Computed values

oxygen vacancy point defect in non-crystalline InGaZnO4, realization no. 8 of the 168-atom cell / DD-PBE0 + transition-state theory with r²SCAN prefactors (remark: a learned potential made the glass; not checked against measurements; corrected for the glass's own relaxation; a lower path may be missing) / log10 of the defect diffusivity in cm²/s, charge +2, 100 °C: -20.8 / log10 of the defect diffusivity in cm²/s, charge +2, 200 °C: -16.6 / log10 of the defect diffusivity in cm²/s, charge +2, 300 °C: -13.9 / log10 of the defect diffusivity in cm²/s, charge +2, 400 °C: -12.1
an O vacancy in amorphous In-Ga-Zn oxide (In:Ga:Zn = 5:1:6), 162-atom sample no. 1 / r²SCAN + transition-state theory (remark: a learned potential made the glass; not checked against measurements; the highest saddle's energy is only estimated) / log10 of the defect diffusivity in cm²/s, charge +2, 100 °C: -16.1 / log10 of the defect diffusivity in cm²/s, charge +2, 200 °C: -13.4 / log10 of the defect diffusivity in cm²/s, charge +2, 300 °C: -11.6 / log10 of the defect diffusivity in cm²/s, charge +2, 400 °C: -10.4
O-site vacancy in 1:5 In:Ga amorphous oxide (cation atomic ratio), realization no. 8 of the 180-atom cell / DD-PBE0 + transition-state theory with r²SCAN prefactors (remark: a learned potential made the glass; not checked against measurements) / log10 of the defect diffusivity in cm²/s, charge +2, 100 °C: -21.6 / log10 of the defect diffusivity in cm²/s, charge +2, 200 °C: -17.3 / log10 of the defect diffusivity in cm²/s, charge +2, 300 °C: -14.5 / log10 of the defect diffusivity in cm²/s, charge +2, 400 °C: -12.5
H interstitial in amorphous In-Zn-O (In:Zn = 1:3), realization no. 2 of the 153-atom cell / DD-PBE0 + transition-state theory with r²SCAN prefactors (remark: a learned potential made the glass; the activation energy is too high, to judge by measurements) / log10 of the defect diffusivity in cm²/s, charge +1, 100 °C: -21.0 / log10 of the defect diffusivity in cm²/s, charge +1, 200 °C: -16.6 / log10 of the defect diffusivity in cm²/s, charge +1, 300 °C: -13.8 / log10 of the defect diffusivity in cm²/s, charge +1, 400 °C: -11.8
oxygen vacancy in amorphous In–Ga–Zn–O (In:Ga:Zn = 4:2:3), realization no. 2 of the 168-atom cell / r²SCAN + transition-state theory (remark: a learned potential made the glass; not checked against measurements) / log10 defect diffusivity (cm²/s), 100 °C, EF at conduction band minimum, trapping at q = 0: -15.1 / log10 defect diffusivity (cm²/s), 200 °C, EF at conduction band minimum, trapping at q = 0: -12.1 / log10 defect diffusivity (cm²/s), 300 °C, EF at conduction band minimum, trapping at q = 0: -10.2 / log10 defect diffusivity (cm²/s), 400 °C, EF at conduction band minimum, trapping at q = 0: -8.9
O-site vacancy in 2:1 In:Ga amorphous oxide (cation atomic ratio), mean over samples / HSE06 (relaxed in HSE06) + transition-state theory with r²SCAN prefactors (remark: a learned potential made the glass; not checked against measurements) / log10 defect diffusivity (cm²/s), 100 °C, EF at conduction band minimum, trapping at q = 0: -18.7 / log10 defect diffusivity (cm²/s), 200 °C, EF at conduction band minimum, trapping at q = 0: -15.0 / log10 defect diffusivity (cm²/s), 300 °C, EF at conduction band minimum, trapping at q = 0: -12.5 / log10 defect diffusivity (cm²/s), 400 °C, EF at conduction band minimum, trapping at q = 0: -10.8
amorphous indium gallium zinc oxide (In:Ga:Zn = 1:3:6 in atomic ratio) with interstitial hydrogen, mean over samples / DD-PBE0 + transition-state theory with r²SCAN prefactors (remark: a learned potential made the glass; the activation energy is too high, to judge by measurements) / log10 defect diffusivity (cm²/s), 100 °C, EF at conduction band minimum, trapping at q = -1: -20.9 / log10 defect diffusivity (cm²/s), 200 °C, EF at conduction band minimum, trapping at q = -1: -16.7 / log10 defect diffusivity (cm²/s), 300 °C, EF at conduction band minimum, trapping at q = -1: -14.0 / log10 defect diffusivity (cm²/s), 400 °C, EF at conduction band minimum, trapping at q = -1: -12.1
oxygen vacancy in amorphous In–Ga–Zn–O (In:Ga:Zn = 2:1:2), realization no. 5 of the 161-atom cell / HISS + transition-state theory with r²SCAN prefactors (remark: a learned potential made the glass; not checked against measurements; corrected for the glass's own relaxation) / log10 defect diffusivity (cm²/s), 100 °C, EF at conduction band minimum, trapping at q = 0: -24.1 / log10 defect diffusivity (cm²/s), 200 °C, EF at conduction band minimum, trapping at q = 0: -19.4 / log10 defect diffusivity (cm²/s), 300 °C, EF at conduction band minimum, trapping at q = 0: -16.3 / log10 defect diffusivity (cm²/s), 400 °C, EF at conduction band minimum, trapping at q = 0: -14.1
O-site vacancy in 1:2 In:Ga amorphous oxide (cation atomic ratio), mean over samples / DD-PBE0 + transition-state theory with r²SCAN prefactors (remark: a learned potential made the glass; not checked against measurements) / log10 defect diffusivity (cm²/s), 100 °C, EF at conduction band minimum, trapping at q = 0: -29.1 / log10 defect diffusivity (cm²/s), 200 °C, EF at conduction band minimum, trapping at q = 0: -23.0 / log10 defect diffusivity (cm²/s), 300 °C, EF at conduction band minimum, trapping at q = 0: -19.0 / log10 defect diffusivity (cm²/s), 400 °C, EF at conduction band minimum, trapping at q = 0: -16.2
amorphous indium gallium zinc oxide (In:Ga:Zn = 1:4:1 in atomic ratio) with interstitial hydrogen, realization no. 2 of the 174-atom cell / HSE06 (relaxed in HSE06) + transition-state theory with r²SCAN prefactors (remark: a learned potential made the glass; the activation energy is too high, to judge by measurements) / log10 defect diffusivity (cm²/s), 100 °C, EF at conduction band minimum, trapping at q = -1: -19.8 / log10 defect diffusivity (cm²/s), 200 °C, EF at conduction band minimum, trapping at q = -1: -16.0 / log10 defect diffusivity (cm²/s), 300 °C, EF at conduction band minimum, trapping at q = -1: -13.5 / log10 defect diffusivity (cm²/s), 400 °C, EF at conduction band minimum, trapping at q = -1: -11.8
interstitial H in amorphous In-Zn oxide (In:Zn = 2:1), 168-atom sample no. 4 / r²SCAN + transition-state theory (remark: a learned potential made the glass; the activation energy is too high, to judge by measurements) / log10 of the defect diffusivity in cm²/s, charge +1, 100 °C: -20.2 / log10 of the defect diffusivity in cm²/s, charge +1, 200 °C: -16.1 / log10 of the defect diffusivity in cm²/s, charge +1, 300 °C: -13.5 / log10 of the defect diffusivity in cm²/s, charge +1, 400 °C: -11.7
an O vacancy in amorphous In-Zn oxide (In:Zn = 1:1), 162-atom sample no. 6 / HSE06 (relaxed in HSE06) + transition-state theory with r²SCAN prefactors (remark: a learned potential made the glass; not checked against measurements) / log10 defect diffusivity (cm²/s), 100 °C, EF at conduction band minimum, trapping at q = 0: -18.8 / log10 defect diffusivity (cm²/s), 200 °C, EF at conduction band minimum, trapping at q = 0: -15.3 / log10 defect diffusivity (cm²/s), 300 °C, EF at conduction band minimum, trapping at q = 0: -13.0 / log10 defect diffusivity (cm²/s), 400 °C, EF at conduction band minimum, trapping at q = 0: -11.4
oxygen vacancy point defect in non-crystalline Ga2O3, mean over samples / HSE06 + transition-state theory with r²SCAN prefactors (remark: a learned potential made the glass; not checked against measurements) / log10 of the defect diffusivity in cm²/s, charge +2, 100 °C: -24.2 / log10 of the defect diffusivity in cm²/s, charge +2, 200 °C: -19.3 / log10 of the defect diffusivity in cm²/s, charge +2, 300 °C: -16.2 / log10 of the defect diffusivity in cm²/s, charge +2, 400 °C: -14.0
amorphous indium gallium zinc oxide (In:Ga:Zn = 1:2:1 in atomic ratio) with interstitial hydrogen, realization no. 8 of the 171-atom cell / r²SCAN + transition-state theory (remark: a learned potential made the glass; the activation energy is too high, to judge by measurements) / log10 of the defect diffusivity in cm²/s, charge +1, 100 °C: -22.4 / log10 of the defect diffusivity in cm²/s, charge +1, 200 °C: -17.9 / log10 of the defect diffusivity in cm²/s, charge +1, 300 °C: -14.9 / log10 of the defect diffusivity in cm²/s, charge +1, 400 °C: -12.8
oxygen vacancy in amorphous In–Ga–Zn–O (In:Ga:Zn = 3:2:1), realization no. 6 of the 174-atom cell / DD-PBE0 + transition-state theory with r²SCAN prefactors (remark: a learned potential made the glass; not checked against measurements) / log10 defect diffusivity (cm²/s), 100 °C, EF at conduction band minimum, trapping at q = 0: -20.4 / log10 defect diffusivity (cm²/s), 200 °C, EF at conduction band minimum, trapping at q = 0: -16.0 / log10 defect diffusivity (cm²/s), 300 °C, EF at conduction band minimum, trapping at q = 0: -13.1 / log10 defect diffusivity (cm²/s), 400 °C, EF at conduction band minimum, trapping at q = 0: -11.0
an O vacancy in amorphous In-Ga-Zn oxide (In:Ga:Zn = 4:1:1), 174-atom sample no. 7 / r²SCAN + transition-state theory (remark: a learned potential made the glass; not checked against measurements) / log10 of the defect diffusivity in cm²/s, charge +2, 100 °C: -21.4 / log10 of the defect diffusivity in cm²/s, charge +2, 200 °C: -17.3 / log10 of the defect diffusivity in cm²/s, charge +2, 300 °C: -14.7 / log10 of the defect diffusivity in cm²/s, charge +2, 400 °C: -12.9